DFT results

[r²SCAN+U+rVV10] CoPt(NH3)4(C2O4)2·4H2O (space group I222): volume magnetization μ0M = 0.092 T